HSE06 ΔSCF on r2SCAN+rVV10 geometries predicts that a Ni atom (in HNiS; bonded to S, and to 2 O of the surface) of the adsorbed product of the step O-Ni(C5H5)* + H2S → O-Ni(SH)* + CpH (earlier: NiCp2 binds at O-H and loses Cp as CpH) on α-cristobalite SiO₂(101) surface with 4.9 single silanol groups per nm² (coverage 0.61 per nm²) (remark: its lab check passed, but had no case like this; its calibration, in a metal, may not carry over; the product may have lower forms; less sure, as electrons probably drifted into a level that the hole pulls down; about the mean of a spin-split line; functionals disagree widely; less sure for a transition metal in a compound) has a Ni 2p3/2 binding energy (referenced to the vacuum level of the adsorbate-free surface, calibrated to one measured line) of 862.22 eV.
PBEsol ΔSCF on r2SCAN+rVV10 geometries gives a surface Ni atom (bonded to H and 4 Si, and to Si of the adsorbate; 0.2 Å above the adsorbate-free surface's top heavy atom) beside intact adsorbed SiH3(NMe2) on NiSi(010) (clean surface, Pnma indexing, b = shortest axis) (coverage 0.89 per nm²) (remark: its lab check passed, but had no case like this; the thin slab distorts; the surface is metastable, as it has a lower form; its calibration, in a metal, may not carry over) a Ni 2p3/2 BE (vs. EF, one-point calibration to experiment) of 853.67 eV.